PBEsol predicts that MgCd2ZnS4 [P3m1] (on the lattice of MgCd2ZnSe4) has a mean NN distance of 2.534 Å and a mean bond length between the S site and its 4 nearest neighbours of 2.574 Å.
PBEsol gives Mg2TiGeO6 [R3] (ε_biax = +3.6% in the (0001) plane, all other strains zero) a mean NN distance of 1.946 Å, a shortest bond length from Ge to its first coordination sphere of 1.892 Å and a maximum first-shell Ge–neighbour separation r_max of 2.027 Å.
PBEsol predicts that InS [Fm-3m] (fixed InSe cell) has a mean NN distance of 2.901 Å and a mean bond length between the S site and its 6 nearest neighbours of 2.901 Å.
PBE gives a sheet of VSeTe (+3% uniaxial strain along a shortest lattice vector, other dimensions held) a mean NN distance of 2.584 Å, a z_max − z_min of the atomic positions of 3.497 Å, a shortest bond length from V to its first coordination sphere of 2.504 Å and a maximum first-shell V–neighbour separation r_max of 2.722 Å.
PBEsol predicts that ZrCrN2 [P-3m1] (on the lattice of ZrMoN2) has a mean NN distance of 2.171 Å and a mean bond length between the Cr site and its 6 nearest neighbours of 2.105 Å.
PBEsol predicts that TiC [P6_3/mmc] (fixed TiN cell) has a mean NN distance of 2.123 Å and a mean bond length between the C site and its 6 nearest neighbours of 2.130 Å.
PBEsol predicts that LaYSc2O6 [P-3m1] (under +5.4% shear between [11-20] and [0001]) has a mean NN distance of 2.097 Å, a shortest bond length from O to its first coordination sphere of 2.011 Å and a maximum first-shell O–neighbour separation r_max of 2.107 Å.
LDA predicts that Cu3Co [Cmmm] (on the lattice of Fe3Co) has a mean NN distance of 2.379 Å and a mean bond length between the Cu site and its 8 nearest neighbours of 2.385 Å.
PBEsol gives a sheet of In2Ga2Se3Te (+3% biaxial strain in its plane) a mean NN distance of 2.552 Å, a z_max − z_min of the atomic positions of 5.200 Å, a shortest bond length from Te to its first coordination sphere of 2.653 Å and a maximum first-shell Te–neighbour separation r_max of 2.814 Å.
LDA gives Y3InN4 [Pm-3m] (fixed Sc3InN4 cell) a mean NN distance of 2.243 Å and a mean bond length between the Y site and its 6 nearest neighbours of 2.243 Å.
PBEsol gives ZnTi [Pm-3m] (fixed ZnLi cell) a mean NN distance of 2.625 Å and a mean bond length between the Ti site and its 8 nearest neighbours of 2.625 Å.
PBE predicts that La3TiAl2O9 [P4/mmm] (+2% uniaxial strain along [110], other dimensions held) has a mean NN distance of 2.082 Å, a shortest bond length from La to its first coordination sphere of 2.717 Å and a maximum first-shell La–neighbour separation r_max of 2.802 Å.
PBEsol gives Sn3S2Se [P-3m1] (fixed Pb3S2Se cell) a mean NN distance of 2.971 Å and a mean bond length between the Sn site and its 6 nearest neighbours of 2.984 Å.
PBEsol predicts that a nanosheet of SnPtSe4 (in-plane εxx = εyy = +2.25%) has a mean NN distance of 2.554 Å, a z_max − z_min of the atomic positions of 2.925 Å, a shortest bond length from Pt to its first coordination sphere of 2.517 Å and a maximum first-shell Pt–neighbour separation r_max of 2.527 Å.
PBE predicts that Mg10GeBi [C2] (ε_biax = +2.4% in the (001) plane, all other strains zero) has a mean NN distance of 3.110 Å, a shortest bond length from Bi to its first coordination sphere of 3.252 Å and a maximum first-shell Bi–neighbour separation r_max of 3.343 Å.
PBE gives HfNbC2 [P-6m2] (on the lattice of TaNbC2) a mean NN distance of 2.260 Å and a mean bond length between the Hf site and its 6 nearest neighbours of 2.307 Å.
PBEsol gives ordered WGe0.5Si1.5 [Cmmm] (uniaxial ε_[100] = -3%, ε⊥ = 0) a mean NN distance of 2.596 Å, a shortest bond length from W to its first coordination sphere of 2.581 Å and a maximum first-shell W–neighbour separation r_max of 2.660 Å.
PBEsol gives cubic GaN (ε_biax = +2.4% in the (110) plane, all other strains zero) a mean NN distance of 1.970 Å, a shortest bond length from Ga to its first coordination sphere of 1.970 Å and a maximum first-shell Ga–neighbour separation r_max of 1.986 Å.
PBE gives BiSbO2Te2 [Cmmm] (fixed BiSbO2Se2 cell) a mean NN distance of 2.387 Å and a mean radius of the first coordination shell around the tellurium site of 2.796 Å.
PBEsol gives ZrVSi2 [Immm] (fixed TiVSi2 cell) a mean NN distance of 2.500 Å and a mean bond length between the Zr site and its 12 nearest neighbours of 2.687 Å.
PBEsol predicts that rhombohedral V2O3 (ε_biax = -3% in the (10-10) plane, all other strains zero) has a mean NN distance of 1.901 Å, a shortest bond length from V to its first coordination sphere of 1.901 Å and a maximum first-shell V–neighbour separation r_max of 1.988 Å.
PBE predicts that Al4PAs3 [P3m1] (on the lattice of Ga4PAs3) has a mean NN distance of 2.447 Å and a mean bond length between the Al site and its 4 nearest neighbours of 2.463 Å.
PBE gives TiMoCoAu [P4mm] (ε_biax = +1.6% in the (001) plane, all other strains zero) a mean NN distance of 2.651 Å, a shortest bond length from Au to its first coordination sphere of 2.760 Å and a maximum first-shell Au–neighbour separation r_max of 3.217 Å.
PBEsol predicts that SnSi7C8 [R3m] (+3.6% shear strain between [0001] and [1-100]) has a mean NN distance of 1.893 Å, a shortest bond length from C to its first coordination sphere of 1.841 Å and a maximum first-shell C–neighbour separation r_max of 2.052 Å.